Simulation summary

Calculations on Ir2Ru3V3 (Pmmm) with r²SCAN yield a 11 component of the elastic stiffness tensor in Voigt notation of 397 GPa, a 12 component of the elastic stiffness tensor in Voigt notation of 258 GPa, a 13 component of the elastic stiffness tensor in Voigt notation of 222 GPa, a 22 component of the elastic stiffness tensor in Voigt notation of 400 GPa, a 23 component of the elastic stiffness tensor in Voigt notation of 227 GPa and a 33 component of the elastic stiffness tensor in Voigt notation of 415 GPa.

With r²SCAN, we obtain for AuIr4La8 (R-3m) a hyperbolic window width of 0.00 eV and an average imaginary part of the interband relative permittivity (800–2500 nm) of 31.

With r²SCAN, we obtain for Na2PbUS4 (P2/m) an energy separation to the next valence band of the same spin of 0.32 eV.

With r²SCAN, we obtain for BaNb2As2 (I4/mmm) a plasma frequency of 3.46 eV, a square root of the mean-square Fermi velocity of 4.98 ×10⁵ m/s, a bulk resistivity × electron mean free path of 22.2 ×10⁻¹⁶ Ω m², a minimum plasma frequency of 1.95 eV, a maximum plasma frequency of 4.01 eV and a figure of merit ρλ along the optimal transport axis of 17.6 ×10⁻¹⁶ Ω m².